DFT results

(111)-oriented cubic Sc6Sn2O surface (space group Fm-3m, no. 225), film 20.5 angstroms in thickness by r2SCAN meta-GGA => mean distance to the nearest neighbour 2.428 Å, distance between the film's outermost nuclei 18.14 Å, shortest distance between two atoms 2.210 Å
(110)-oriented tetragonal Sr3YZn4 surface (space group P4/mmm, no. 123), film 5.3 angstroms in thickness by r2SCAN meta-GGA (remark: doubtful) => density of states within about 0.2 eV of the Fermi level 0.708 states/eV per atom
rhombohedral Pb3SnS4 (space group R-3m, no. 166), neutral native Sn interstitial, supercell size: 32 atoms, reference: pure elements by SevenNet-l3i5 (machine-learned potential) => defect formation energy 2.32 eV
orthorhombic Nb13Rh3 (space group Amm2, no. 38), Pt replacing Rh (next to 11 Nb and 3 Rh), on 1 of 6 sublattice sites by r2SCAN+D3(BJ)-ATM => density of states within about 0.4 eV of the Fermi level 0.795 states/eV per atom
Co4Cu (space group I4/m), (110) surface, 11.7 Å film by HSE06 hybrid DFT => work function 4.08 eV
TiFePt2 (space group P4/mmm), neutral Fe-on-Ti antisite, 32-atom cell, from the pure elements by r2SCAN meta-GGA (remark: doubtful) => defect formation energy 1.50 eV
alpha-Fe2O3 (space group R-3c), (11-20) surface, 9.4 Å film by r2SCAN meta-GGA => net moment 1.80 μB per atom
tetragonal ordered Sn0.4Si0.6 (space group I-4m2, no. 119), Ge replacing Sn (site 2 of 3), on 1 of 12 sublattice sites by MACE-MPA-0 (machine-learned potential) => substitution energy -0.24 eV
zinc-blende ZnS (space group F-43m, no. 216), Si replacing S, on 1 of 16 sublattice sites by BEEF-vdW => net spin moment of the cell 1.997 μB, largest spin moment on one atom 0.364 μB
Y2Pt (space group Pnma), Ni substituting for Pt, 1 in 8 by r2SCAN meta-GGA => density of states within about 0.4 eV of the Fermi level 0.900 states/eV per atom
tetragonal Sr2Rh4Sn3Bi (space group P-4m2, no. 115), neutral Sr vacancy defect, calculated in a cell of 30 atoms by GGA-PBEsol => density of states within about 0.4 eV of the Fermi level 0.571 states/eV per atom
orthorhombic ordered In0.25Ga0.25Al0.5P (space group P2221, no. 17), Si replacing P (next to 4 Al), on 1 of 16 sublattice sites by DD-r2SCANH => calculated widest gap near the Fermi level 1.564 eV, calculated gap between filled and empty levels 0.000 eV, largest spin moment on one atom 0.233 μB
(10-10)-oriented hexagonal Ni5Al surface (space group P-62m, no. 189), film 11.2 angstroms in thickness by EAM (force field) => surface energy 2.13 J/m²
Au8Sn (space group I4/mmm), (001) surface, 4.1 Å film by GGA-PBEsol => calculated band gap 0.00 eV
12R-Ba4ZrRu3O12 by r2SCAN meta-GGA => density of states within about 0.4 eV of the Fermi level 0.304 states/eV per atom, spin polarisation near the Fermi level -58.19 %, largest spin moment on one atom 1.021 μB
MgTa4Rh5 (space group P4/mmm) by r2SCAN meta-GGA => density of states within about 0.4 eV of the Fermi level 0.744 states/eV per atom
U2W (space group I4/mmm), neutral U-on-W antisite, 27-atom cell by SOGGA => density of states within about 0.4 eV of the Fermi level 2.121 states/eV per atom
VSnS4 (space group P21/c) by r2SCAN meta-GGA (remark: doubtful) => volume 19.7 Å³ per atom
orthorhombic Hf4Zr2GaSb2 (space group Amm2, no. 38) by BEEF-vdW => density of states within about 0.4 eV of the Fermi level 0.424 states/eV per atom, energy of mixing from Hf6GaSb2 and Zr6GaSb2 in the P-62m structure -27.15 meV/atom
LaLu2AlO6 (space group Pmn21), (110) surface, 9.3 Å film by r2SCAN+D3(BJ) => surface energy 0.97 J/m²
(11-20)-oriented rhombohedral V2CS surface (space group R-3m, no. 166), film 4.6 angstroms in thickness by PBEsol+DMFT => largest lasting moment of a d shell in the paramagnet 0.329 μB, largest instantaneous moment of a d shell 1.865 μB, mass enhancement of the quasiparticles 1.353
(11-20)-oriented trigonal ordered Cs1.5Rb0.5KSb surface (space group P3m1, no. 156), film 12.3 angstroms in thickness by GGA-PBEsol => mean distance to the nearest neighbour 3.624 Å, distance between the film's outermost nuclei 9.960 Å, shortest distance between two atoms 3.350 Å
trigonal Ba3Ti2InO9 (space group P-3m1, no. 164), neutral O vacancy defect (next to 1 In and 1 Ti), supercell size: 30 atoms, reference: pure elements by SevenNet-l3i5 (machine-learned potential) => defect formation energy 0.28 eV
triclinic SrSbH (space group P1, no. 1) by GGA-PBEsol => density of states within about 0.4 eV of the Fermi level 0.125 states/eV per atom
Os4Ga (space group I4/m) by GGA-PBEsol => lattice constant a 6.051 Å, lattice constant c 3.825 Å, density 19.70 g/cm³, mean distance to the nearest neighbour 2.662 Å, mean distance from Os to its 12 nearest neighbours 2.704 Å
tetragonal Mg3BN3 (space group P4/mmm, no. 123), Mn replacing Mg (5-fold site), on 1 of 24 sublattice sites by r2SCAN+rVV10 => net spin moment of the cell 5 μB, largest spin moment on one atom 3.922 μB
Ta4MoCr (space group P4/mmm) by GGA-PBEsol (remark: without LO-TO splitting) => top optical phonon 246 cm⁻¹
monoclinic K2Hg2SO3Cl4 (space group P21/m, no. 11) by HSE06 hybrid DFT => calculated widest gap near the Fermi level 3.626 eV, calculated gap between filled and empty levels 3.626 eV
monoclinic CaNi2In2 (space group C2/m, no. 12) by r2SCAN meta-GGA => density of states within about 0.2 eV of the Fermi level 0.607 states/eV per atom
monoclinic SnPt3S2Se6 (space group Pm, no. 6) by HSE06+D3 => calculated smallest direct gap 1.346 eV
Co2Al5 (space group P63/mmc), Pb substituting for Al (next to 6 Al and 6 Co), 1 in 20 by PET-OMat-S (machine-learned potential) => substitution energy 3.36 eV
(100)-oriented tetragonal TiGeO4 surface (space group I-4m2, no. 119), film 3.7 angstroms in thickness by MACE-MPA-0 (machine-learned potential) => surface energy 0.53 J/m²